Simulation summary

We ran r²SCAN on ZnAuCa in No. 62 and found that its formation energy is -0.66 eV/atom.

When cubic Cu₃N is calculated with r²SCAN, the magnetic moment is 0.00 μB/atom.